DFT results

[DFT-r2SCAN] RuNb3 [Pm-3n]: Poisson's ratio (Voigt–Reuss–Hill average) = 0.344, longitudinal sound speed in the polycrystalline material = 5.889 km/s, speed of sound (shear waves, polycrystal) = 2.871 km/s, Debye temperature ΘD from the average sound velocity = 373.7 K
[PBEsol+D3] Sn3Ba2O8 [C2/m], +1.5% biaxial strain in the (001) plane: strain energy per atom = 2.684 meV per atom, mean in-plane normal stress in the tension-positive convention = 1.746 GPa
[rSCAN] Sc2Te2Se [Cc]: calculated band gap = 0.75 eV
[PBEsol on HSE06 bands with spin–orbit coupling] AlN [F-43m]: mean mobility of electrons over crystal directions at room temperature = 630.3 cm²/(V s), electron mobility along the stress direction at room temperature = 630.3 cm²/(V s), μn (⊥ stress, avg., 300 K) = 630.3 cm²/(V s), directionally averaged hole mobility at room temperature = 27.31 cm²/(V s), 300 K mobility of holes in the loading direction = 27.31 cm²/(V s), 300 K mobility of holes averaged over directions perpendicular to the stress = 27.31 cm²/(V s) [experimental value: AlN (P63mc): electron mobility = 426 cm²/(V s), hole mobility = 14 cm²/(V s) (298 K)]
[DFT-PBEsol] ordered Ge0.5Si0.5O2 [Cmmm] (remark: without LO-TO splitting): highest-frequency Γ mode without LO–TO splitting = 879 cm⁻¹
[HSEsol] Al2ZnSc3 [P4/mmm], +1.5% biaxial strain in the (110) plane: DOS near EF (about ±0.2 eV) = 0.402 states/eV per atom, strain energy per atom = 5.204 meV per atom, mean in-plane normal stress in the tension-positive convention = 2.927 GPa
[DFT-r2SCAN] ordered Sr2Si0.5Ge0.5O4 [F222], +0.75% shear strain between [100] and [001]: strain energy per atom = 0.073 meV per atom, stress in shear = 0.204 GPa
[DFT-r2SCAN] MgZnC4N4S4 [I-4]: lowest zone-center optical phonon frequency (negative if imaginary) = 65.36 cm⁻¹
[DFT-HSE06] cubic MnZrF6 [Fm-3m], +0.5% biaxial strain in the (001) plane: D_calc = 3.047 g cm⁻³, mean nearest-neighbour distance = 2.024 angstrom, shortest bond length from F to its first coordination sphere = 2.009 angstrom, maximum distance from F to its first-shell neighbors = 2.135 angstrom, perpendicular strain ε⊥ along the (001) normal = -0.174 % [experimental value: unstrained MnZrF6 (cubic, ordered ReO3 type, Fm-3m): density = 3.177 g/cm³ (X-ray density)]
[DFT-PBEsol] ordered Cs0.5Rb0.5PbBr3 [Pmn21]: lowest zone-center optical phonon frequency (negative if imaginary) = 18.66 cm⁻¹, ε∞ (isotropic average) = 4.117, polarization-averaged long-wavelength refractive index = 2.029
[DFT-PBEsol] Zn3Se2Te [Imm2], -1.5% biaxial strain in the (001) plane: atomic volume = 23.8 Å³/atom
[DFT-r2SCAN] In4N2PAs [I-4], +3% biaxial strain in the (001) plane (remark: without LO-TO splitting): highest-frequency Γ mode without LO–TO splitting = 486 cm⁻¹
[SevenNet-l3i5 (machine-learned potential)] ScGdO2 [R-3m]: bulk modulus K = 89 GPa
[DFT-HSE06] SnNiNb [F-43m], at 4.5 GPa (remark: without LO-TO splitting): highest-frequency Γ mode without LO–TO splitting = 235 cm⁻¹
[DFT-r2SCAN] Sn2TlRbCl6 [R3], on the lattice of RbTlPb2Cl6: lowest zone-center optical phonon frequency (negative if imaginary) = 33.93 cm⁻¹
[DFT-HSE06] B3GaP4 [P3m1] (remark: doubtful): calculated band gap = 0.30 eV